We ran r2SCAN+rVV10 on Ba4SrLa3Te8 (space group R-3m) and found that its mean Bader basin volume (Ba) is 29.4 Å³, its mean Bader basin volume (Sr) is 20.4 Å³, its mean Bader basin volume (La) is 25.2 Å³ and its mean Bader basin volume (Te) is 49.5 Å³.
We ran r²SCAN on Sc5Al3C4 (space group P4/mbm, no. 127) and found that its mean Bader basin volume (Sc) is 10.6 Å³, its mean Bader basin volume (Al) is 15.6 Å³ and its mean Bader basin volume (C) is 18.8 Å³.
When KTlCdF4 (space group I4mm, no. 107) is calculated with r²SCAN, the mean Bader basin volume (K) is 20.4 Å³, the mean Bader basin volume (Tl) is 30.2 Å³, the mean Bader basin volume (Cd) is 13.4 Å³ and the mean Bader basin volume (F) is 16.0 Å³.
We ran r2SCAN+rVV10 on beta-copper(I) tetrachloroaluminate and found that its mean Bader basin volume (Cu) is 14.6 Å³, its mean Bader basin volume (Al) is 4.6 Å³ and its mean Bader basin volume (Cl) is 30.4 Å³.
We ran r²SCAN on AgZn3 (space group P63/mmc) and found that its mean Bader basin volume (Ag) is 17.9 Å³ and its mean Bader basin volume (Zn) is 13.8 Å³.
When Tl4WO5 (space group I4/m, no. 87) is calculated with r²SCAN, the mean Bader basin volume (Tl) is 26.8 Å³, the mean Bader basin volume (W) is 8.6 Å³ and the mean Bader basin volume (O) is 13.2 Å³.
When CsRbNaAs (space group P-3m1, no. 164) is calculated with r2SCAN+rVV10, the mean Bader basin volume (Cs) is 42.2 Å³, the mean Bader basin volume (Rb) is 31.9 Å³, the mean Bader basin volume (Na) is 13.7 Å³ and the mean Bader basin volume (As) is 59.7 Å³.
When ZrPd2Pt (space group Cmcm) is calculated with r²SCAN, the mean Bader basin volume (Zr) is 12.2 Å³, the mean Bader basin volume (Pd) is 16.4 Å³ and the mean Bader basin volume (Pt) is 19.4 Å³.
When C8H7N3 (space group P21/c, no. 14) is calculated with r2SCAN+rVV10, the mean Bader basin volume (C) is 9.5 Å³, the mean Bader basin volume (H) is 5.2 Å³ and the mean Bader basin volume (N) is 16.9 Å³.
We ran r²SCAN on Pt9Cu2Au (space group P4/mmm, no. 123) and found that its mean Bader basin volume (Pt) is 15.9 Å³, its mean Bader basin volume (Cu) is 9.9 Å³ and its mean Bader basin volume (Au) is 15.4 Å³.
We ran r²SCAN on SrNi3Sn2 (space group C2/m, no. 12) and found that its mean Bader basin volume (Sr) is 20.7 Å³, its mean Bader basin volume (Ni) is 15.6 Å³ and its mean Bader basin volume (Sn) is 25.8 Å³.
When Cs2HgZn2Cl6 (space group P-1) is calculated with r2SCAN+rVV10, the mean Bader basin volume (Cs) is 37.9 Å³, the mean Bader basin volume (Hg) is 45.4 Å³, the mean Bader basin volume (Zn) is 12.5 Å³ and the mean Bader basin volume (Cl) is 32.8 Å³.
We ran r2SCAN+rVV10 on C2HCl5 (space group P21/c) and found that its mean Bader basin volume (C) is 6.4 Å³, its mean Bader basin volume (H) is 5.5 Å³ and its mean Bader basin volume (Cl) is 28.2 Å³.
We ran r²SCAN on NaSrPd4 (space group F-43m, no. 216) and found that its mean Bader basin volume (Na) is 8.9 Å³, its mean Bader basin volume (Sr) is 17.8 Å³ and its mean Bader basin volume (Pd) is 21.8 Å³.
We ran r²SCAN on WMnPt2 (space group P4/mmm) and found that its mean Bader basin volume (W) is 13.4 Å³, its mean Bader basin volume (Mn) is 10.7 Å³ and its mean Bader basin volume (Pt) is 17.9 Å³.
When La6FeGe2S14 (space group P3, no. 143) is calculated with r²SCAN, the mean Bader basin volume (La) is 20.8 Å³, the mean Bader basin volume (Fe) is 11.5 Å³, the mean Bader basin volume (Ge) is 12.1 Å³ and the mean Bader basin volume (S) is 27.4 Å³.
We ran r²SCAN on La3Mn2N5 (space group Immm, no. 71) and found that its mean Bader basin volume (La) is 18.4 Å³, its mean Bader basin volume (Mn) is 11.5 Å³ and its mean Bader basin volume (N) is 13.5 Å³.
When Sr2ScNbO6 (space group C2/m) is calculated with r²SCAN, the mean Bader basin volume (Sr) is 16.2 Å³, the mean Bader basin volume (Sc) is 8.1 Å³, the mean Bader basin volume (Nb) is 8.7 Å³ and the mean Bader basin volume (O) is 13.6 Å³.
When CeMgS3 (space group P21/m, no. 11) is calculated with r²SCAN, the mean Bader basin volume (Ce) is 18.1 Å³, the mean Bader basin volume (Mg) is 5.7 Å³ and the mean Bader basin volume (S) is 27.6 Å³.
We ran r²SCAN on VFe6Al (space group P4/mmm, no. 123) and found that its mean Bader basin volume (V) is 10.1 Å³, its mean Bader basin volume (Fe) is 13.2 Å³ and its mean Bader basin volume (Al) is 7.8 Å³.
We ran r2SCAN+rVV10 on SrNpAs2 (space group R-3m, no. 166) and found that its mean Bader basin volume (Sr) is 19.7 Å³, its mean Bader basin volume (Np) is 21.8 Å³ and its mean Bader basin volume (As) is 34.8 Å³.
We ran r²SCAN on ordered Zr0.75Ti0.25Zn2 (space group P3m1, no. 156) and found that its mean Bader basin volume (Zr) is 16.6 Å³, its mean Bader basin volume (Ti) is 13.7 Å³ and its mean Bader basin volume (Zn) is 16.3 Å³.
When KSb3O5 (space group P21/c, no. 14) is calculated with r²SCAN, the mean Bader basin volume (K) is 20.7 Å³, the mean Bader basin volume (Sb) is 23.3 Å³ and the mean Bader basin volume (O) is 16.2 Å³.
When AuCrGeS3 (space group Cmcm, no. 63) is calculated with r²SCAN, the mean Bader basin volume (Au) is 22.9 Å³, the mean Bader basin volume (Cr) is 9.9 Å³, the mean Bader basin volume (Ge) is 15.6 Å³ and the mean Bader basin volume (S) is 22.2 Å³.